DFT results

Q: What does r2SCAN on PBEsol geometries give for randomly placed Al vacancies in CuAl2 (I4/mcm) (2.9 per 100 lattice sites, or 4% of the Al sites)?
A: The rough proportion of the projected density of states (PDOS) at the Fermi energy due to copper is 56 % and the rough proportion of the projected density of states (PDOS) at the Fermi energy due to aluminum is 44 %.

Task: estimate the r2SCAN on PBEsol geometries result for antisite disorder in RhAl (Pm-3m) (long-range order parameter 0.75, where 1 is ordered and 0 random).
Answer: rough proportion of the projected density of states (PDOS) at the Fermi energy due to rhodium 96 % and rough proportion of the projected density of states (PDOS) at the Fermi energy due to aluminum 4 %

Task: estimate the r2SCAN on PBEsol geometries result for a random distribution of Si on the Rh sublattice of cubic Rh (Fm$\bar{3}$m) (c = 5.8/100 per lattice site).
Answer: rough proportion of the projected density of states (PDOS) at the Fermi energy due to rhodium 100 % and rough proportion of the projected density of states (PDOS) at the Fermi energy due to silicon 0.0 %

Task: estimate the r2SCAN on PBEsol geometries result for YAl in amorphous form (structure obtained by quenching the liquid) (remark: even the perfect host changes shape in PBEsol, so it may not keep this structure; a learned potential made the glass).
Answer: approx. PDOS_Y(E$_{F}$)/ΣPDOS(E$_{F}$) 90 % and approx. PDOS_Al(E$_{F}$)/ΣPDOS(E$_{F}$) 10 %

Task: estimate the r2SCAN on PBEsol geometries result for randomly located rhodium vacancy defects (V_Rh) in orthorhombic RhSi (Pnma) (concentration 6% on the rhodium sublattice, 3.0 per 100 sites overall).
Answer: rough proportion of the projected density of states (PDOS) at the Fermi energy due to silicon 10 % and rough proportion of the projected density of states (PDOS) at the Fermi energy due to rhodium 90 %

Q: What does r2SCAN on PBEsol geometries give for randomly placed interstitial N atoms in CoSi (P213) (3.1 per 100 lattice sites)?
A: The rough proportion of the projected density of states (PDOS) at the Fermi energy due to cobalt is 93 %, the rough proportion of the projected density of states (PDOS) at the Fermi energy due to silicon is 5 % and the rough proportion of the projected density of states (PDOS) at the Fermi energy due to nitrogen is 2 %.

Task: estimate the r2SCAN on PBEsol geometries result for a random distribution of Si on the Co sublattice of cubic CoSi$_{2}$ (Fm$\bar{3}$m) (concentration 9% on the cobalt sublattice, 2.9 per 100 sites overall).
Answer: rough proportion of the projected density of states (PDOS) at the Fermi energy due to cobalt 73 % and rough proportion of the projected density of states (PDOS) at the Fermi energy due to silicon 27 %

Task: estimate the r2SCAN on PBEsol geometries result for a random distribution of Al on the Ti sublattice of tetragonal Al$_{3}$Ti (I4/mmm) (D0₂₂ structure, 6.2 defects per 100 lattice sites, i.e. 25% of the Ti sublattice).
Answer: rough proportion of the projected density of states (PDOS) at the Fermi energy due to titanium 78 % and rough proportion of the projected density of states (PDOS) at the Fermi energy due to aluminum 22 %

Task: estimate the r2SCAN on PBEsol geometries result for a random distribution of B on the N sublattice of trigonal Ta$_{2}$N (P$\bar{3}$m1) (concentration 36% on the nitrogen sublattice, 12.1 per 100 sites overall).
Answer: rough proportion of the projected density of states (PDOS) at the Fermi energy due to tantalum 97 %, rough proportion of the projected density of states (PDOS) at the Fermi energy due to nitrogen 2 % and rough proportion of the projected density of states (PDOS) at the Fermi energy due to boron 1 %

Q: What does r2SCAN on PBEsol geometries give for anti-site disordering in orthorhombic Al$_{6}$Re (Cmcm) (long-range order parameter S = 0.75, with 1 fully ordered and 0 fully disordered) (remark: the perfect host distorts too)?
A: The rough proportion of the projected density of states (PDOS) at the Fermi energy due to aluminum is 38 % and the rough proportion of the projected density of states (PDOS) at the Fermi energy due to rhenium is 62 %.

Task: estimate the r2SCAN on PBEsol geometries result for a random distribution of H on the N sublattice of tetragonal Mo$_{2}$N (I4$_{1}$/amd) (concentration 19% on the nitrogen sublattice, 6.2 per 100 sites overall) (remark: the perfect host distorts too; even the perfect host changes shape in PBEsol, so it may not keep this structure).
Answer: rough proportion of the projected density of states (PDOS) at the Fermi energy due to molybdenum 96 %, rough proportion of the projected density of states (PDOS) at the Fermi energy due to nitrogen 4 % and rough proportion of the projected density of states (PDOS) at the Fermi energy due to hydrogen 0.0 %

Task: estimate the r2SCAN on PBEsol geometries result for randomly placed P atoms on Mo sites in Mo (Im-3m) (6.0 per 100 lattice sites).
Answer: rough proportion of the projected density of states (PDOS) at the Fermi energy due to molybdenum 99 % and rough proportion of the projected density of states (PDOS) at the Fermi energy due to phosphorus 1 %

Task: estimate the r2SCAN on PBEsol geometries result for a random distribution of Si on the Ni sublattice of cubic NiSi$_{2}$ (Fm$\bar{3}$m) (concentration 17% on the nickel sublattice, 5.8 per 100 sites overall) (remark: a cell changed shape, which a film might not allow).
Answer: rough proportion of the projected density of states (PDOS) at the Fermi energy due to nickel 58 % and rough proportion of the projected density of states (PDOS) at the Fermi energy due to silicon 42 %

Q: What does r2SCAN on PBEsol geometries give for a random distribution of Al on the Hf sublattice of tetragonal Al$_{3}$Hf (I4/mmm) (D0₂₂ structure, 6.2 defects per 100 lattice sites, i.e. 25% of the Hf sublattice)?
A: The rough proportion of the projected density of states (PDOS) at the Fermi energy due to hafnium is 65 % and the rough proportion of the projected density of states (PDOS) at the Fermi energy due to aluminum is 35 %.

Task: estimate the r2SCAN on PBEsol geometries result for Rh$_{80}$P$_{20}$ in amorphous form (structure obtained by quenching the liquid) (remark: a learned potential made the glass).
Answer: approx. PDOS_Rh(E$_{F}$)/ΣPDOS(E$_{F}$) 99 % and approx. PDOS_P(E$_{F}$)/ΣPDOS(E$_{F}$) 1 %

Task: estimate the r2SCAN on PBEsol geometries result for a random distribution of Ti on the Si sublattice of orthorhombic TiSi$_{2}$ (Cmcm) (concentration 18% on the silicon sublattice, 12.1 per 100 sites overall) (remark: a cell changed shape, which a film might not allow).
Answer: rough proportion of the projected density of states (PDOS) at the Fermi energy due to titanium 92 % and rough proportion of the projected density of states (PDOS) at the Fermi energy due to silicon 8 %